Computed values

We ran r2SCAN on La2Mn2Si2N (C2/m) and found that its formation energy per atom is -0.85 eV/atom.